CuIrMn2 (Pmmm) (uniaxial [100] strain of -2.4%) was studied in PBE, where its total magnetic moment per atom equals 0.00 Bohr magnetons per atom.